Simulation summary

formula	system	method	remark	result
bilayer of GaSe-type GaInS2 (S-In-Ga-S from the bottom) on GaSe in AbbA CaaC stacking	stacking notation starts at the bottom, capitals mark anions, common in-plane lattice imposed on the layers	rev-vdW-DF2	not checked against measurements	valence band maximum relative to the vacuum above -5.649 eV; conduction band minimum relative to the vacuum above -4.604 eV
monolayer HfOCl2 in the NbOI2 structure	polar initial guess, then relaxed	r2SCAN+rVV10	not checked against measurements; it has no polar well; another form is lower than the polar one	valence band maximum relative to the vacuum above (at Γ) -7.373 eV; conduction band minimum relative to the vacuum above (at Γ) -4.376 eV
bilayer of WSiGeN4 (N-Si-N-W-N-Ge-N from the bottom) in AbBcBbA CbBaBbC stacking	stacking order: bottom → top, anions: uppercase	optB86b-vdW	not checked against measurements	valence band maximum relative to the vacuum above -5.677 eV; conduction band minimum relative to the vacuum above -4.475 eV
van der Waals homobilayer of MgCl2 (twist angle θ = 0°, AbC BcA stacking)	stacking order: bottom → top, anions: uppercase	rev-vdW-DF2	not checked against measurements	valence band maximum relative to the vacuum above -8.321 eV; conduction band minimum relative to the vacuum above -2.556 eV
bilayer of MoSiGeN4 (N-Ge-N-Mo-N-Si-N from the bottom) on MoSi2N4 in AbBcBbA CbBaBbC stacking	stacking notation starts at the bottom, capitals mark anions, common in-plane lattice imposed on the layers	r2SCAN+rVV10	not checked against measurements	valence band maximum relative to the vacuum above (at Γ) -4.822 eV; share of the valence band maximum on layer 1 from the bottom 98 %; share of the valence band maximum on layer 2 from the bottom 2 %; conduction band minimum relative to the vacuum above (at K) -3.679 eV; share of the conduction band minimum on layer 1 from the bottom 0.00 %; share of the conduction band minimum on layer 2 from the bottom 100 %
6L MoS2 with layer sequence AbA–BcB–AbA–CaC–AbA–BcB (bottom to top)	stacking order: bottom → top, anions: uppercase	DFT-LDA	not checked against measurements	valence band maximum relative to the vacuum above -5.474 eV; conduction band minimum relative to the vacuum above -4.711 eV
monolayer boron phosphide on a polar monolayer of α-In2Se3-type Ga2Se3	2×2 on √3×√3 cells, rotated by 30°, the polar layer strained to fit, the polar layer's dipole away from boron phosphide, which lies on its sixfold side	r2SCAN+rVV10	not checked against measurements	valence band maximum relative to the vacuum above (at K in the supercell's folded zone) -5.347 eV; share of the valence band maximum on layer 1 from the bottom 5 %; share of the valence band maximum on layer 2 from the bottom 95 %; conduction band minimum relative to the vacuum above (at M in the supercell's folded zone) -4.617 eV; share of the conduction band minimum on layer 1 from the bottom 98 %; share of the conduction band minimum on layer 2 from the bottom 2 %
α-In2Se3-type monolayer AlInS3 (S-Al-S-In-S, bottom to top)	geometry optimized from a polar guess, CN 4 metal at the bottom and CN 6 metal at the top	r2SCAN+rVV10	not checked against measurements; another form is lower than the polar one	valence band maximum relative to the vacuum above (at Γ) -7.203 eV; conduction band minimum relative to the vacuum above (at M) -5.178 eV